Computed values

| formula | space group | theory | result |
|---|---|---|---|
| ZrY4Ge3 | #162 | PBE | current spin polarisation (positive for majority spin) 0.0 % |
| PbCdNa | #129 | PBE | ΔH_f -0.1 eV per atom |